Relaxed structures from a DFT study of interstitial Si near the interface of Si4O5N2 on Si(001)

They can include metastable forms and reference structures, such as a clean host or a free molecule. Learned potentials proposed many of the starting structures, and made any amorphous part.

A periodic cell (H6N22O54Si155), relaxed in r2SCAN:
237
Lattice="11.5491 0 0 0 11.5491 0 -0.5436 -0.5228 28.8671" pbc="T T T"
O 10.97 7.303 0.193
O 0.456 11.377 0.342
O 3.373 11.389 0.377
Si 9.373 3.873 0.608
O 5.219 6.056 0.635
Si 10.363 11.446 0.557
Si 2.234 3.591 0.679
Si 4.638 7.564 0.701
Si 5.012 11.302 0.689
Si 5.244 3.311 0.892
Si 9.53 7.473 1.04
Si 2.328 7.622 1.034
Si 1.907 11.388 1.159
Si 9.6 1.814 1.845
O 5.55 8.083 1.947
Si 1.831 5.558 2.035
Si 9.6 9.604 1.988
Si 5.524 5.264 2.081
Si 5.527 1.487 2.199
Si 1.87 1.863 2.26
Si 9.443 5.541 2.26
Si 5.568 9.691 2.34
Si 1.868 9.45 2.401
Si 7.626 1.741 3.298
Si 11.385 1.881 3.436
Si 7.443 5.618 3.439
Si 7.659 9.668 3.41
Si 3.681 5.58 3.524
Si 11.454 5.585 3.455
Si 11.382 9.475 3.529
Si 3.718 1.749 3.665
Si 3.717 9.596 3.778
Si 7.526 7.625 4.714
Si 7.605 -0.055 4.837
Si 11.381 -0.085 4.795
Si 7.522 3.665 4.756
Si 11.38 7.521 4.824
Si 3.712 3.709 4.936
Si 11.4 3.722 4.875
Si 3.714 7.531 4.886
Si 3.648 -0.076 5.082
Si 9.427 7.543 6.138
Si 9.495 -0.1 6.204
Si 1.756 3.691 6.25
Si 5.658 3.68 6.224
Si 9.433 3.709 6.174
Si 1.748 7.545 6.191
Si 5.657 7.562 6.181
Si 5.672 11.431 6.229
Si 1.669 -0.107 6.269
Si 5.648 5.636 7.546
Si 9.423 5.64 7.535
Si 1.702 9.477 7.537
Si 5.616 9.481 7.548
Si 9.446 9.481 7.511
Si 1.715 1.785 7.617
Si 5.626 1.77 7.594
Si 9.457 1.797 7.574
Si 1.738 5.64 7.572
Si 3.67 1.741 8.907
Si 7.533 1.758 8.938
Si 3.686 5.637 8.893
Si 7.532 5.637 8.929
Si 11.348 5.634 8.918
Si 3.64 9.484 8.858
Si 7.534 9.483 8.901
Si 11.35 9.479 8.903
Si 11.358 1.777 8.962
Si 3.651 3.677 10.215
Si 7.505 3.692 10.246
Si 3.636 7.585 10.241
Si 3.632 -0.186 10.262
Si 7.504 -0.169 10.303
Si 11.353 -0.172 10.304
Si 11.354 3.7 10.28
Si 7.517 7.575 10.267
Si 11.354 7.579 10.267
Si 5.534 -0.186 11.627
Si 1.752 3.647 11.605
Si 9.41 3.648 11.588
Si 5.558 3.693 11.559
Si 1.72 7.537 11.644
Si 5.56 7.639 11.582
Si 9.439 7.591 11.62
Si 1.738 -0.199 11.671
Si 9.428 -0.171 11.666
Si 9.45 5.599 12.835
Si 5.484 5.671 12.812
Si 5.504 1.769 12.912
Si 1.724 5.56 12.945
Si 1.707 1.739 13.014
Si 9.392 1.761 13.006
Si 1.756 9.432 13.07
Si 5.577 9.492 13.075
Si 9.404 9.475 13.058
Si 7.457 5.727 13.999
Si -0.24 5.392 14.238
Si 7.39 1.73 14.272
Si 3.653 5.663 14.296
Si -0.235 1.694 14.375
Si 3.65 1.813 14.356
Si -0.209 9.383 14.39
Si 3.676 9.414 14.492
Si 7.5 9.595 14.484
Si 7.271 3.816 15.252
Si -0.204 7.314 15.52
Si 7.424 7.49 15.532
Si -0.263 -0.235 15.748
Si 3.727 -0.111 15.701
Si 3.561 3.779 15.703
Si 11.242 3.548 15.827
Si 7.492 0.024 15.928
Si 3.664 7.451 15.886
H 1.708 1.784 16.74
Si 8.992 3.704 16.733
Si 9.355 6.884 16.656
Si 1.732 0.284 16.798
Si 5.564 4.394 16.765
Si 1.597 6.829 16.93
Si 5.716 6.743 16.951
Si 1.672 4.351 17.052
Si 5.491 -0.089 17.276
Si 9.49 -0.062 17.317
N 9.207 5.264 17.398
O 8.211 2.615 17.771
O 8.906 10.055 17.853
O 5.227 10.048 18.138
O 5.967 3.871 18.3
N 9.549 7.497 18.251
O 1.287 7.67 18.331
N 5.548 1.245 18.448
O 6.247 6.885 18.508
Si 6.795 2.51 18.604
O 2.034 3.827 18.577
O 10.034 0.761 18.66
Si 9.606 5.926 18.913
Si 9.135 8.933 18.992
Si 1.687 0.064 19.085
O 11.035 5.375 19.469
O 3.427 8.47 19.503
Si 4.311 9.845 19.499
N 3.382 -0.219 19.592
N 0.92 1.578 19.672
Si 4.418 1.185 19.81
Si 1.923 7.87 19.801
O 10.415 9.358 19.838
Si 7.103 7.024 19.885
N 7.748 8.644 19.949
Si 1.858 2.985 19.968
Si 10.824 1.199 20.052
O 7.262 2.311 20.13
N 8.449 5.895 20.156
Si 0.153 10.23 20.228
N 3.391 2.426 20.562
O 1.692 6.445 20.584
O 5.354 9.687 20.738
O 7.511 -0.311 20.787
Si 0.4 5.449 20.82
N 1.178 9.011 20.827
O 10.016 2.32 20.893
O 10.957 -0.099 21.042
O 1.093 3.983 21.032
H 6.123 6.845 20.96
Si 6.965 9.725 21.01
Si 6.95 1.155 21.247
N 5.264 1.044 21.356
Si 9.028 5.636 21.755
N 10.78 5.91 22.041
Si 3.811 1.586 22.11
H 2.785 0.549 22.224
Si 9.203 2.596 22.286
O 8.697 4.13 22.25
O 7.882 1.654 22.479
Si 1.521 8.845 22.5
O 7.292 9.238 22.538
O 8.106 6.667 22.605
O 1.15 10.423 22.917
Si 7.25 7.828 23.336
O 5.66 7.456 23.451
O 10.164 2.344 23.551
O 4.011 2.077 23.664
H 1.723 5.625 23.742
Si 11.035 6.262 23.733
O 10.836 7.875 24.058
H 7.12 4.446 24.356
N 0.933 5.587 24.38
Si 1.241 10.968 24.445
O 9.752 5.622 24.507
O 3.305 8.133 24.565
O 2.729 -0.03 24.711
O 0.19 0.6 24.718
Si 4.792 7.55 24.815
N 7.898 7.804 24.932
Si 3.76 1.167 25.025
Si 10.571 1.685 24.961
N 7.188 4.997 25.201
Si 8.457 6.141 25.343
Si 10.976 8.804 25.402
N 0.965 9.532 25.357
O 5.131 0.469 25.513
O 4.68 6.054 25.46
O 9.866 9.962 25.492
O 9.311 0.961 25.67
Si 2.275 8.53 25.775
O -0.478 2.85 25.949
N 5.479 8.679 25.907
Si 1.403 5.601 26.049
Si 7.162 8.89 26.076
N 7.367 10.609 26.086
O 3.146 2.068 26.206
Si 5.829 5.178 26.23
Si 8.99 11.063 26.306
O 1.907 7.096 26.415
O 2.558 4.553 26.481
O 10.928 7.896 26.726
Si 6.072 0.003 26.758
N 5.194 3.72 26.876
O 3.059 9.412 26.857
N 0.044 5.262 27.038
N 8.919 6.174 26.975
Si 3.491 3.383 27.1
Si 4.588 9.158 27.278
O 6.656 1.353 27.448
Si -0.341 3.619 27.355
O 6.365 6.089 27.466
Si 10.504 6.513 27.458
O 7.578 8.426 27.583
O 9.296 -0.499 27.895
Si 6.16 2.805 28.022
Si 7.7 6.838 27.989
N 5.211 10.614 27.96
O 0.788 2.846 28.205
O 9.932 3.555 28.314
O 4.557 7.94 28.321
O 7.474 3.559 28.583
H 1.224 7.363 28.572
N 3.247 3.047 28.798

A periodic cell (H6N22O54Si155), relaxed in r2SCAN:
237
Lattice="11.5491 0 0 0 11.5491 0 -0.5436 -0.5228 28.8671" pbc="T T T"
O 11.001 7.431 0.169
O 3.359 11.337 0.32
O 0.428 11.354 0.344
Si 10.34 11.447 0.508
Si 2.228 3.605 0.643
O 5.209 6.065 0.604
Si 5.001 11.292 0.619
Si 9.372 3.906 0.655
Si 4.631 7.577 0.65
Si 5.264 3.332 0.892
Si 9.556 7.512 1.022
Si 2.328 7.625 1.014
Si 1.898 11.375 1.114
Si 9.594 1.816 1.823
O 5.606 8.112 1.841
Si 1.815 5.563 2.014
Si 9.582 9.629 1.983
Si 5.521 5.296 2.064
Si 5.517 1.479 2.156
Si 1.865 1.858 2.209
Si 9.418 5.59 2.271
Si 5.576 9.702 2.29
Si 1.858 9.452 2.379
Si 7.614 1.743 3.272
Si 11.387 1.871 3.41
Si 11.443 5.591 3.447
Si 7.423 5.657 3.444
Si 7.645 9.681 3.405
Si 3.669 5.585 3.503
Si 11.376 9.48 3.516
Si 3.71 1.744 3.627
Si 3.722 9.586 3.738
Si 7.514 3.675 4.732
Si 7.51 7.646 4.726
Si 11.382 -0.085 4.785
Si 7.598 -0.041 4.828
Si 11.373 7.526 4.82
Si 3.709 3.705 4.909
Si 11.396 3.716 4.855
Si 3.71 7.532 4.873
Si 3.648 -0.084 5.047
Si 9.42 7.545 6.141
Si 9.491 -0.1 6.193
Si 1.755 3.688 6.232
Si 5.652 3.68 6.207
Si 9.427 3.707 6.158
Si 1.746 7.546 6.188
Si 5.643 7.566 6.189
Si 5.662 11.435 6.216
Si 1.676 -0.111 6.253
Si 5.643 5.629 7.545
Si 9.416 5.632 7.535
Si 1.702 9.478 7.534
Si 5.607 9.488 7.548
Si 9.441 9.484 7.511
Si 1.718 1.782 7.605
Si 5.62 1.771 7.583
Si 9.452 1.796 7.566
Si 1.739 5.632 7.569
Si 3.669 1.74 8.906
Si 7.526 1.749 8.932
Si 3.687 5.625 8.903
Si 7.524 5.621 8.939
Si 11.345 5.624 8.918
Si 3.636 9.487 8.864
Si 7.525 9.481 8.902
Si 11.347 9.476 8.9
Si 11.356 1.77 8.951
Si 3.657 3.662 10.235
Si 3.636 7.583 10.241
Si 3.633 -0.182 10.27
Si 7.499 -0.173 10.308
Si 11.351 -0.174 10.303
Si 7.497 3.668 10.261
Si 11.352 3.684 10.282
Si 7.507 7.57 10.269
Si 11.351 7.574 10.264
Si 5.532 -0.188 11.644
Si 1.748 3.63 11.614
Si 9.408 3.618 11.599
Si 5.56 3.657 11.6
Si 1.721 7.533 11.641
Si 5.553 7.636 11.596
Si 9.433 7.583 11.617
Si 1.736 -0.2 11.673
Si 9.427 -0.181 11.669
Si 9.438 5.584 12.823
Si 5.481 5.659 12.816
Si 1.717 5.552 12.938
Si 1.709 1.725 13.036
Si 5.51 1.731 12.985
Si 9.402 1.732 13.036
Si 1.762 9.43 13.067
Si 5.569 9.495 13.096
Si 9.404 9.466 13.062
Si 7.455 5.722 14.002
Si -0.253 5.378 14.22
Si 7.42 1.689 14.339
Si 3.645 5.632 14.29
Si -0.222 1.663 14.412
Si 3.627 1.769 14.417
Si -0.199 9.369 14.382
Si 3.665 9.42 14.518
Si 7.502 9.589 14.499
Si 7.265 3.81 15.254
Si -0.194 7.299 15.496
Si 7.428 7.49 15.54
Si 3.546 3.76 15.721
Si -0.237 -0.282 15.78
Si 3.674 -0.141 15.808
Si 11.227 3.551 15.816
Si 3.662 7.427 15.858
Si 7.531 -0.032 16.021
Si 8.993 3.766 16.724
Si 9.377 6.966 16.671
Si 5.555 4.386 16.765
Si 5.698 6.731 16.926
Si 1.608 6.817 16.907
Si 1.683 0.135 17.014
H 1.665 1.633 17.018
Si 1.641 4.308 17.052
Si 5.498 -0.08 17.324
Si 9.584 -0.048 17.392
N 9.211 5.334 17.38
O 8.206 2.677 17.751
O 1.292 7.778 18.21
O 5.269 10.081 18.232
O 5.966 3.902 18.316
N 9.602 7.575 18.277
O 9.281 10.208 18.331
O 10.172 1.079 18.47
N 5.554 1.294 18.452
O 1.93 3.636 18.534
O 6.18 6.85 18.496
Si 6.811 2.545 18.6
Si 9.612 5.976 18.895
Si 9.164 8.877 19.231
Si 1.751 -0.102 19.353
O 11.059 5.458 19.424
O 3.328 8.631 19.557
Si 4.337 9.904 19.58
N 3.458 -0.15 19.664
Si 1.726 8.329 19.659
Si 4.452 1.268 19.83
N 0.957 1.432 19.938
Si 7.036 6.989 19.869
N 7.616 8.626 19.91
Si 10.778 1.27 19.985
Si 1.849 2.981 20.024
N 1.05 9.932 19.992
O 7.326 2.293 20.104
N 8.436 5.908 20.114
O 10.169 8.888 20.523
N 3.402 2.478 20.603
O 1.298 7.065 20.667
O 7.468 -0.336 20.763
O 10.463 -0.088 20.795
Si 0.385 5.667 20.782
O 5.314 9.674 20.849
O 10.082 2.442 20.869
O 1.251 4.257 20.933
H 6.08 6.747 20.951
Si 6.929 9.707 21.031
Si -0.361 10.043 20.981
Si 6.989 1.151 21.231
N 5.305 1.127 21.367
Si 8.999 5.619 21.715
N 10.736 5.828 22.027
Si 3.846 1.624 22.133
O 8.593 4.13 22.201
H 2.847 0.552 22.268
Si 9.215 2.641 22.253
O 7.962 1.613 22.439
O 7.33 9.246 22.547
O 8.132 6.682 22.565
O -0.011 9.901 22.552
Si 1.524 9.781 23.153
Si 7.288 7.821 23.317
O 5.714 7.397 23.392
O 10.15 2.461 23.547
O 4.032 2.135 23.676
H 1.462 4.907 23.707
Si 10.987 6.122 23.717
O 10.797 7.706 24.067
N 0.906 5.47 24.338
H 7.18 4.386 24.425
O 3.331 8.014 24.368
O 9.691 5.5 24.474
Si 4.823 7.496 24.731
O 2.63 0.104 24.812
O 0.246 0.852 24.76
N 7.91 7.789 24.918
N 1.042 9.398 24.872
Si 3.791 1.198 25.02
Si 10.51 1.801 24.977
N 7.212 4.982 25.24
Si 8.474 6.129 25.341
Si 11.008 8.79 25.255
O 5.171 0.466 25.431
O 9.936 9.983 25.401
O 4.714 6.037 25.451
O 9.27 0.959 25.597
Si 2.304 8.457 25.555
Si 1.258 0.042 25.835
N 5.46 8.661 25.825
O 10.826 2.984 26.026
Si 1.416 5.575 25.995
Si 7.144 8.878 26.039
N 7.381 10.59 26.033
O 3.231 2.084 26.243
Si 5.858 5.183 26.25
Si 9.014 11.047 26.231
O 1.923 7.078 26.279
O 2.575 4.545 26.446
O 3.019 9.392 26.645
Si 6.078 -0.014 26.698
O 11.029 8.018 26.685
N 5.222 3.739 26.899
N 0.077 5.348 27.043
N 8.984 6.264 26.953
Si 3.524 3.414 27.117
Si 4.527 9.15 27.17
O 6.627 1.327 27.432
Si -0.369 3.727 27.401
Si 10.569 6.64 27.432
O 6.407 6.1 27.478
O 7.537 8.451 27.564
O 9.313 11.034 27.828
N 5.16 10.597 27.866
Si 6.186 2.792 28.017
Si 7.738 6.876 27.973
O 0.816 2.904 28.133
O 4.443 7.94 28.224
O 7.547 3.51 28.511
O 10.033 3.741 28.511
H 1.281 7.362 28.526
N 3.262 3.075 28.804

A periodic cell (H6N22O54Si155), relaxed in r2SCAN:
237
Lattice="11.5491 0 0 0 11.5491 0 -0.5436 -0.5228 28.8671" pbc="T T T"
O 10.968 7.461 0.09
O 3.216 11.368 0.29
O 0.277 11.451 0.323
Si 9.35 3.898 0.628
O 5.146 6.079 0.566
Si 4.566 7.591 0.588
Si 4.864 11.309 0.587
Si 10.205 0.028 0.696
Si 2.25 3.594 0.65
Si 5.263 3.358 0.86
Si 9.532 7.544 0.971
Si 2.273 7.627 0.992
Si 1.761 11.41 1.108
O 5.607 8.162 1.704
Si 9.567 1.91 1.987
Si 5.49 5.325 2.031
Si 1.805 5.562 2.006
Si 9.524 9.64 2.005
Si 5.483 1.495 2.118
Si 1.832 1.875 2.237
Si 9.406 5.617 2.22
Si 5.509 9.721 2.238
Si 1.775 9.462 2.345
Si 7.553 1.766 3.318
Si 11.421 5.597 3.432
Si 7.408 5.673 3.408
Si 7.574 9.691 3.397
Si 11.39 1.925 3.495
Si 3.656 5.598 3.494
Si 11.324 9.489 3.53
Si 3.698 1.748 3.622
Si 3.664 9.584 3.694
Si 7.481 3.708 4.741
Si 7.481 7.652 4.716
Si 11.37 -0.074 4.806
Si 7.57 -0.042 4.84
Si 11.352 7.528 4.821
Si 3.698 3.715 4.904
Si 11.394 3.767 4.905
Si 3.684 7.543 4.862
Si 3.64 11.456 5.029
Si 9.397 7.55 6.139
Si 9.473 -0.096 6.201
Si 5.631 3.701 6.219
Si 9.405 3.724 6.17
Si 1.731 7.55 6.19
Si 5.62 7.573 6.184
Si 5.642 11.432 6.224
Si 1.678 -0.108 6.257
Si 1.762 3.713 6.256
Si 9.403 5.644 7.547
Si 1.706 9.482 7.54
Si 9.438 9.486 7.516
Si 1.723 1.79 7.609
Si 5.614 1.777 7.585
Si 9.444 1.804 7.571
Si 1.746 5.649 7.592
Si 5.629 5.644 7.558
Si 5.603 9.488 7.557
Si 3.672 1.746 8.919
Si 7.523 1.751 8.938
Si 3.69 5.637 8.93
Si 11.344 5.629 8.925
Si 3.639 9.485 8.877
Si 7.526 9.481 8.909
Si 11.351 9.478 8.905
Si 11.359 1.773 8.953
Si 7.517 5.627 8.952
Si -0.185 -0.173 10.308
Si 3.647 -0.181 10.28
Si 7.51 -0.173 10.317
Si -0.185 3.685 10.289
Si 3.672 3.666 10.254
Si 7.505 3.668 10.272
Si -0.184 7.576 10.273
Si 3.649 7.59 10.266
Si 7.517 7.573 10.282
Si 1.762 3.63 11.627
Si 9.424 3.615 11.609
Si 5.578 3.653 11.624
Si 5.571 7.635 11.615
Si 9.45 7.581 11.626
Si 1.751 -0.203 11.684
Si 5.548 -0.194 11.657
Si 9.443 -0.185 11.676
Si 1.733 7.535 11.659
Si 9.463 5.582 12.832
Si 5.514 5.659 12.838
Si 1.737 1.722 13.047
Si 5.538 1.72 13.008
Si 9.431 1.726 13.046
Si 1.742 5.552 12.954
Si 1.784 9.429 13.087
Si 5.598 9.49 13.114
Si 9.434 9.461 13.073
Si 7.492 5.723 14.027
Si -0.228 5.383 14.231
Si 3.676 5.625 14.306
Si -0.189 1.653 14.424
Si 7.457 1.671 14.357
Si 3.654 1.752 14.438
Si -0.174 9.371 14.407
Si 3.696 9.408 14.532
Si 7.54 9.579 14.51
Si 7.302 3.799 15.26
Si -0.152 7.296 15.519
Si 7.488 7.491 15.571
Si 3.589 3.749 15.735
Si -0.192 -0.279 15.809
Si 3.709 -0.162 15.829
Si -0.286 3.549 15.813
Si 3.708 7.413 15.879
Si 7.605 -0.058 16.037
Si 9.037 3.76 16.723
Si 9.437 6.973 16.726
Si 5.603 4.376 16.783
Si 5.757 6.727 16.949
Si 1.654 6.799 16.926
Si 1.729 0.049 17.071
H 1.718 1.545 17.121
Si 1.675 4.279 17.055
Si 5.572 -0.117 17.302
N 9.233 5.325 17.388
Si 9.655 -0.089 17.456
O 8.275 2.656 17.749
O 1.346 7.758 18.23
O 5.361 10.022 18.185
O 6.023 3.87 18.323
N 9.713 7.526 18.344
O 9.41 10.12 18.326
N 5.647 1.251 18.441
O 1.936 3.549 18.512
O 6.267 6.866 18.509
O 10.193 1.005 18.582
Si 6.884 2.52 18.601
Si 9.676 5.918 18.912
Si 9.369 8.852 19.328
Si 1.832 -0.217 19.424
O 11.128 5.346 19.373
O 3.445 8.533 19.522
Si 4.433 9.828 19.532
N 3.561 -0.221 19.624
Si 1.83 8.247 19.69
Si 4.529 1.207 19.795
Si 7.138 6.992 19.875
N 1.018 1.318 19.974
Si 1.884 2.869 19.993
N 7.78 8.601 19.951
Si 10.839 1.108 20.097
O 7.395 2.294 20.113
N 8.493 5.849 20.134
N 1.242 9.827 20.147
N 3.458 2.408 20.544
O 1.408 6.922 20.643
O 10.383 8.867 20.596
O 7.548 -0.336 20.731
Si 0.459 5.546 20.725
O 5.422 9.625 20.796
O 10.561 -0.265 20.879
O 1.29 4.13 20.916
H 6.17 6.767 20.949
O 10.149 2.315 20.965
Si 7.034 9.7 21.004
Si 7.048 1.136 21.22
N 5.372 1.1 21.348
Si -0.056 9.973 21.318
Si 9.037 5.572 21.736
N 10.788 5.701 21.959
Si 3.891 1.571 22.07
H 2.968 0.444 22.167
Si 9.253 2.578 22.304
O 8.661 4.091 22.289
O 7.975 1.582 22.471
O 7.385 9.27 22.543
O 8.173 6.668 22.592
O 0.775 10.997 22.555
Si -0.063 8.458 23.177
O 5.707 7.455 23.321
Si 7.297 7.843 23.291
O 3.949 2.115 23.618
O 10.16 2.363 23.625
Si -0.318 6.127 23.578
H 1.091 4.287 23.923
O 10.082 8.896 24.016
Si 1.056 -0.434 24.107
O 3.279 8.076 24.209
H 7.178 4.498 24.283
N 0.967 5.226 24.284
O 2.529 0.046 24.538
O 9.859 5.916 24.465
Si 4.771 7.541 24.631
N 0.831 9.382 24.716
O 0.008 0.525 24.878
Si 3.642 1.162 24.931
N 7.81 7.834 24.935
Si 10.448 1.695 25.06
N 7.251 5.025 25.144
O 4.711 6.066 25.341
Si 8.486 6.224 25.286
O 4.975 0.365 25.377
Si 2.195 8.466 25.359
Si 10.748 9.093 25.484
O 9.135 1.066 25.77
N 5.347 8.708 25.772
Si 1.393 5.507 25.933
O 10.986 2.872 26.014
O 1.805 7.063 26.028
Si 7.032 8.91 26.045
Si 5.851 5.196 26.144
N 7.275 10.629 26.107
O 3.12 2.063 26.158
O 10.003 10.225 26.281
O 2.576 4.562 26.475
O 10.968 7.871 26.484
O 2.845 9.403 26.492
Si 8.793 -0.294 26.58
Si 5.891 -0.025 26.665
N 5.198 3.74 26.804
N 8.924 6.243 26.926
N 0.065 5.292 27.023
Si 3.504 3.374 27.057
Si 4.343 9.162 27.084
O 6.448 1.327 27.356
Si -0.344 3.666 27.399
O 6.356 6.081 27.419
Si 10.522 6.568 27.371
O 7.436 8.442 27.555
N 4.969 10.592 27.821
Si 7.678 6.864 27.938
Si 6.144 2.814 27.959
O 4.248 7.925 28.108
O 8.865 -0.125 28.187
O 0.813 2.856 28.169
O 10.005 3.661 28.45
O 7.545 3.446 28.451
H 1.26 7.324 28.477
N 3.263 3.04 28.757

A periodic cell (H6N22O54Si155, charge +1, net moment 1 μB), relaxed in r2SCAN:
237
Lattice="11.5491 0 0 0 11.5491 0 -0.5436 -0.5228 28.8671" pbc="T T T"
O 10.99 7.413 0.173
O 0.448 11.377 0.3
O 3.345 11.357 0.31
Si 10.354 11.452 0.518
Si 9.363 3.905 0.642
O 5.196 6.062 0.598
Si 4.986 11.304 0.643
Si 2.22 3.603 0.658
Si 4.617 7.573 0.653
Si 5.25 3.331 0.895
Si 9.545 7.511 1.032
Si 2.317 7.622 1.024
Si 1.893 11.383 1.13
Si 9.595 1.82 1.823
O 5.617 8.12 1.813
Si 1.81 5.56 2.024
Si 9.587 9.631 1.986
Si 5.514 5.296 2.062
Si 5.514 1.486 2.167
Si 1.859 1.861 2.227
Si 9.42 5.582 2.268
Si 5.571 9.701 2.293
Si 1.85 9.453 2.383
Si 7.615 1.742 3.277
Si 11.38 1.874 3.42
Si 7.422 5.65 3.438
Si 7.643 9.684 3.404
Si 3.668 5.583 3.507
Si 11.439 5.589 3.453
Si 11.373 9.48 3.526
Si 3.708 1.745 3.64
Si 3.718 9.581 3.74
Si 7.513 3.674 4.735
Si 7.511 7.642 4.721
Si 11.379 -0.084 4.792
Si 7.597 -0.043 4.832
Si 11.372 7.523 4.826
Si 3.708 3.706 4.917
Si 11.392 3.718 4.864
Si 3.707 7.529 4.877
Si 3.648 -0.089 5.051
Si 9.417 7.543 6.143
Si 9.489 -0.101 6.198
Si 1.754 3.687 6.238
Si 5.652 3.679 6.211
Si 9.423 3.707 6.164
Si 1.745 7.543 6.192
Si 5.645 7.564 6.187
Si 5.662 11.432 6.219
Si 1.675 -0.113 6.257
Si 5.644 5.629 7.546
Si 9.414 5.632 7.538
Si 1.702 9.476 7.537
Si 5.608 9.485 7.548
Si 9.44 9.482 7.513
Si 1.718 1.781 7.608
Si 5.62 1.769 7.586
Si 9.451 1.795 7.569
Si 1.738 5.631 7.574
Si 3.67 1.738 8.908
Si 7.526 1.748 8.934
Si 3.688 5.624 8.904
Si 7.524 5.62 8.942
Si 11.345 5.623 8.92
Si 3.638 9.485 8.864
Si 7.526 9.479 8.903
Si 11.347 9.474 8.902
Si 11.356 1.769 8.953
Si 3.659 3.661 10.235
Si 3.638 7.581 10.242
Si 3.635 -0.185 10.27
Si 7.5 -0.174 10.309
Si 11.352 -0.176 10.303
Si 7.498 3.667 10.261
Si 11.353 3.683 10.283
Si 7.508 7.569 10.271
Si 11.353 7.573 10.266
Si 5.535 -0.19 11.644
Si 1.75 3.63 11.614
Si 9.409 3.618 11.599
Si 5.562 3.657 11.6
Si 1.723 7.532 11.642
Si 5.555 7.634 11.597
Si 9.435 7.581 11.618
Si 1.737 -0.202 11.673
Si 9.428 -0.182 11.668
Si 9.44 5.582 12.824
Si 5.486 5.657 12.817
Si 1.72 5.551 12.939
Si 1.712 1.724 13.034
Si 5.514 1.73 12.983
Si 9.404 1.731 13.034
Si 1.766 9.429 13.066
Si 5.573 9.494 13.096
Si 9.407 9.465 13.061
Si 7.459 5.72 14.005
Si -0.251 5.376 14.218
Si 7.424 1.69 14.337
Si 3.649 5.631 14.289
Si -0.22 1.663 14.409
Si 3.632 1.771 14.413
Si -0.196 9.366 14.379
Si 3.67 9.419 14.516
Si 7.506 9.586 14.498
Si 7.27 3.809 15.258
Si -0.193 7.297 15.493
Si 7.432 7.489 15.544
Si 3.553 3.758 15.72
Si -0.234 -0.284 15.773
Si 3.685 -0.139 15.803
Si 11.232 3.55 15.815
Si 3.668 7.427 15.856
Si 7.538 -0.033 16.015
Si 9 3.764 16.726
Si 9.381 6.961 16.673
Si 5.559 4.385 16.768
Si 5.702 6.729 16.928
Si 1.614 6.813 16.894
Si 1.69 0.142 16.997
H 1.669 1.64 17.019
Si 1.647 4.31 17.045
Si 5.51 -0.076 17.317
Si 9.589 -0.049 17.383
N 9.213 5.331 17.39
O 8.217 2.677 17.762
O 1.295 7.773 18.204
O 5.282 10.085 18.231
O 5.97 3.904 18.323
N 9.602 7.571 18.285
O 9.294 10.214 18.341
O 10.182 1.08 18.463
N 5.57 1.294 18.459
O 1.938 3.651 18.538
O 6.183 6.846 18.503
Si 6.822 2.552 18.604
Si 9.613 5.973 18.902
Si 9.161 8.877 19.224
Si 1.765 -0.088 19.33
O 11.063 5.463 19.435
Si 1.737 8.327 19.641
O 3.337 8.636 19.556
Si 4.348 9.909 19.57
N 3.467 -0.146 19.667
Si 4.466 1.27 19.826
N 0.968 1.44 19.935
Si 7.038 6.987 19.872
N 7.618 8.627 19.913
Si 10.789 1.284 19.968
Si 1.856 2.991 20.02
N 1.066 9.937 19.99
O 7.33 2.308 20.116
N 8.442 5.906 20.131
O 10.168 8.895 20.526
N 3.407 2.479 20.605
O 1.308 7.08 20.672
O 7.476 -0.329 20.768
O 10.473 -0.07 20.797
Si 0.397 5.676 20.782
O 10.097 2.452 20.864
O 1.259 4.264 20.942
O 5.315 9.682 20.85
Si -0.363 10.057 20.935
H 6.088 6.753 20.961
Si 6.931 9.714 21.025
Si 6.999 1.16 21.234
N 5.313 1.131 21.375
Si 9.009 5.624 21.728
N 10.75 5.856 22.035
Si 3.851 1.627 22.119
H 2.853 0.546 22.262
Si 9.245 2.628 22.255
O 8.652 4.131 22.251
O 7.98 1.617 22.444
O 7.33 9.252 22.545
O 0.024 9.926 22.523
O 8.127 6.676 22.587
Si 1.547 9.649 23.004
Si 7.279 7.831 23.313
O 5.698 7.421 23.398
O 10.212 2.378 23.532
O 4.004 2.135 23.673
H 1.401 4.781 23.736
Si 11.024 6.139 23.712
O 10.973 7.747 24.075
N 0.926 5.452 24.327
H 7.16 4.432 24.389
O 3.304 8.053 24.384
O 9.714 5.585 24.489
Si 4.809 7.51 24.735
O 2.687 0.05 24.757
O 0.187 0.704 24.845
N 7.908 7.816 24.917
Si 3.796 1.225 25.025
Si 10.505 1.766 24.993
N 1.035 9.552 24.972
N 7.2 5.003 25.222
Si 8.459 6.153 25.345
Si 10.979 8.807 25.295
O 4.692 6.05 25.444
O 9.925 10.01 25.406
Si 1.289 -0.259 25.543
O 5.157 0.488 25.456
O 9.246 0.975 25.622
Si 2.306 8.478 25.592
N 5.436 8.678 25.828
O 10.909 2.953 25.994
Si 1.401 5.568 25.989
Si 7.124 8.886 26.046
N 7.359 10.598 26.043
O 3.164 2.083 26.226
Si 5.841 5.184 26.239
O 1.85 7.105 26.247
Si 8.982 11.06 26.252
O 2.571 4.563 26.456
Si 6.067 -0.002 26.723
O 10.993 8.028 26.704
O 3.004 9.431 26.669
N 5.202 3.728 26.876
N 0.06 5.34 27.031
N 8.96 6.271 26.958
Si 3.503 3.409 27.119
Si 4.527 9.161 27.194
O 6.628 1.337 27.443
Si -0.365 3.711 27.391
Si 10.546 6.625 27.443
O 6.387 6.1 27.467
O 7.507 8.45 27.567
O 9.317 11.03 27.832
N 5.151 10.605 27.882
Si 6.169 2.802 28.023
Si 7.714 6.874 27.986
O 0.804 2.893 28.143
O 4.402 7.926 28.204
O 9.989 3.703 28.44
O 7.518 3.534 28.522
H 1.275 7.349 28.529
N 3.248 3.064 28.799
